Task: estimate the HSE06 on r2SCAN geometries result for an O atom (bonded to 2 In and 1 Ga; 2.85 Å from the defect) at an O vacancy holding one H (charge +1; as H on metal; the missing O was bonded to 2 In and 1 Ga; nearest metals Ga at 1.8 Å, In at 2.3 Å, In at 2.4 Å, Ga at 3.3 Å and In at 3.4 Å) in a-InGaZnO4 at a low density of 5.24 g/cm³ (remark: such values missed their lab check; a learned potential made the glass).
Answer: ¹⁷O C_Q 5.26 MHz

Q: What does LAK on r2SCAN geometries give for an O atom (of a hydroxyl; neighbours In at 2.23 Å (which has 6 O), In at 2.35 Å (6 O), In at 2.41 Å (6 O); H at 0.971 Å; 0.97 Å from the defect) at interstitial H (charge +1; as a hydroxyl; nearest metals In at 2.5 Å, In at 2.6 Å, In at 2.6 Å, In at 2.9 Å and In at 3.1 Å) in amorphous In-Ga-Zn oxide (In:Ga:Zn = 10:1:1) (remark: such values missed their lab check; a learned potential made the glass)?
A: The ¹⁷O C_Q is -6.82 MHz and the EFG asymmetry parameter η is 0.36.

Q: What does HSE06 on r2SCAN geometries give for an O atom (bonded to 3 In and 1 Zn; 3.70 Å from the defect) at an O vacancy holding one H (charge -1; as H on metal; the missing O was bonded to 1 In, 1 Ga and 1 Zn; nearest metals Zn at 1.8 Å, In at 1.8 Å, In at 2.8 Å, In at 2.9 Å and Ga at 3.1 Å) in amorphous indium gallium zinc oxide with an atomic ratio of In:Ga:Zn = 4:2:3 (remark: such values missed their lab check; a learned potential made the glass; metals trap two of the electrons, and in HSE06 such forms are almost never as stable as charge +1)?
A: The ¹⁷O C_Q is 2.24 MHz.

Task: estimate the HSE06 on r2SCAN geometries result for an O atom (bonded to 1 In, 1 Ga and 1 Zn; 3.73 Å from the defect) at interstitial H (charge -1; as a hydroxyl; nearest metals Zn at 2.4 Å, Zn at 2.5 Å, In at 2.5 Å, In at 2.9 Å and In at 3.3 Å) in amorphous indium gallium zinc oxide with an atomic ratio of In:Ga:Zn = 5:1:3 (remark: such values missed their lab check; a learned potential made the glass; it may ionize in a larger cell; metals trap two of the electrons, and in HSE06 such forms are almost never as stable as charge +1; includes a lasting rearrangement of the glass).
Answer: ¹⁷O C_Q 5.41 MHz

Task: estimate the r2SCAN result for an O atom (bonded to 1 In and 2 Ga; to 2 In and 2 Ga without the defect; 2.78 Å from the defect) at an O vacancy holding one H (charge -1; as H on metal; the missing O was bonded to 1 In and 2 Ga; nearest metals In at 1.5 Å, Ga at 1.7 Å, Ga at 2.7 Å, Ga at 3.5 Å and In at 3.7 Å) in In-Ga-O in the amorphous phase (In:Ga at. ratio 1:1) (remark: such values missed their lab check; a learned potential made the glass; metals trap two of the electrons, and in HSE06 such forms are almost never as stable as charge +1).
Answer: ¹⁷O C_Q 6.14 MHz and EFG asymmetry parameter η 0.08

Q: What does LAK on r2SCAN geometries give for an O atom (bonded to 1 In and 2 Ga; 3.38 Å from the defect) at interstitial H (charge +1; as a hydroxyl; nearest metals Zn at 2.4 Å, In at 2.5 Å, In at 2.8 Å, Ga at 2.9 Å and Zn at 2.9 Å) in amorphous indium gallium zinc oxide with an atomic ratio of In:Ga:Zn = 1:3:2 (remark: such values missed their lab check; a learned potential made the glass)?
A: The ¹⁷O C_Q is -2.74 MHz.

Q: What does r2SCAN give for an O atom (bonded to 4 In; 3.19 Å from the defect) at an O vacancy holding one H (charge -1; as H on metal; the missing O was bonded to 3 In; nearest metals In at 1.5 Å, In at 2.1 Å, In at 2.4 Å, Zn at 2.4 Å and In at 3.6 Å) in In-Zn-O in the amorphous phase (In:Zn at. ratio 2:1) (remark: such values missed their lab check; a learned potential made the glass; it may ionize in a larger cell; metals trap two of the electrons, and in HSE06 such forms are almost never as stable as charge +1; includes a lasting rearrangement of the glass)?
A: The ¹⁷O C_Q is -1.70 MHz and the EFG asymmetry parameter η is 0.55.

Q: What does r2SCAN give for an O atom (bonded to 2 In and 1 Ga; 2.97 Å from the defect) at an O vacancy holding one H (charge +1; as H on metal; the missing O was bonded to 2 In and 1 Ga; nearest metals In at 2.0 Å, In at 2.4 Å, Ga at 2.4 Å, Ga at 3.2 Å and Zn at 3.5 Å) in amorphous indium gallium zinc oxide with an atomic ratio of In:Ga:Zn = 3:1:2 (remark: such values missed their lab check; a learned potential made the glass)?
A: The ¹⁷O C_Q is 6.25 MHz and the EFG asymmetry parameter η is 0.47.

Task: estimate the HSE06 on r2SCAN geometries result for an O atom (bonded to 2 In and 1 Ga; 2.47 Å from the defect) at interstitial H (charge -1; as H on metal; nearest metals Ga at 1.7 Å, In at 1.7 Å, Ga at 2.6 Å, In at 2.9 Å and In at 3.4 Å) in In-Ga-O in the amorphous phase (In:Ga at. ratio 3:1) (remark: such values missed their lab check; a learned potential made the glass; usually not the lowest form at this charge; includes a lasting rearrangement of the glass).
Answer: ¹⁷O C_Q 6.25 MHz

Task: estimate the HSE06 on r2SCAN geometries result for an O atom (bonded to 1 In and 3 Zn; 3.14 Å from the defect) at interstitial H (charge +1; as a hydroxyl; nearest metals Zn at 2.1 Å, Zn at 2.4 Å, In at 2.6 Å, In at 2.7 Å and Zn at 2.7 Å) in amorphous In-Zn oxide (In:Zn = 1:3) (remark: such values missed their lab check; a learned potential made the glass; includes a lasting rearrangement of the glass).
Answer: ¹⁷O C_Q -1.09 MHz

Q: What does HSE06 on r2SCAN geometries give for an O atom (bonded to 4 In; 3.62 Å from the defect) at interstitial H (charge -1; as a hydroxyl; nearest metals In at 2.4 Å, Zn at 2.5 Å, In at 2.5 Å, In at 2.8 Å and In at 2.9 Å) in amorphous indium gallium zinc oxide with an atomic ratio of In:Ga:Zn = 4:1:1 (remark: such values missed their lab check; a learned potential made the glass; metals trap two of the electrons, and in HSE06 such forms are almost never as stable as charge +1; includes a lasting rearrangement of the glass)?
A: The ¹⁷O C_Q is 2.88 MHz.

Q: What does HSE06 on r2SCAN geometries give for an O atom (bonded to 3 In; 3.71 Å from the defect) at interstitial H (charge +1; as a hydroxyl; nearest metals Ga at 2.5 Å, Zn at 2.6 Å, In at 2.7 Å, Zn at 2.8 Å and In at 3.0 Å) in amorphous indium gallium zinc oxide with an atomic ratio of In:Ga:Zn = 2:1:1 (remark: such values missed their lab check; a learned potential made the glass; includes a lasting rearrangement of the glass)?
A: The ¹⁷O C_Q is 4.52 MHz.